Computed values

orthorhombic ZnGeN2 [Pna21] by r2SCAN → Zn phonon band center 188 1/cm, Ge phonon band center 283 1/cm, N phonon band center 595 1/cm
triclinic Ta₂CoF₁₂ [#2] by r2SCAN+U+rVV10 → Co phonon band center 220 1/cm, Ta phonon band center 178 1/cm, F phonon band center 324 1/cm
FeOCl-type titanium nitride iodide by r2SCAN+rVV10 → average phonon frequency 287 1/cm, first-moment Debye temperature 550 K, largest gap in the phonon spectrum 0 1/cm, vibrational zero-point energy 53.3 meV atom⁻¹, constant-volume specific heat (Cv, 298 K) 0.326 J/(g K)
Cs2RbAs [P63/mmc] by r2SCAN+rVV10 → average phonon frequency 61 1/cm, first-moment Debye temperature 117 K, largest gap in the phonon spectrum 0 1/cm, vibrational zero-point energy 11.3 meV atom⁻¹, constant-volume specific heat (Cv, 298 K) 0.232 J/(g K)